First-principles data

- AsPPd [C2, No. 5]: r2SCAN+rVV10 magnetic moment 0.00 Bohr magnetons per atom